We ran DFT (PBEsol) on KScHf2O6 (No. 38) (P = 15 GPa) (remark: doubtful) and found that its electron effective mass is 2.71 m₀.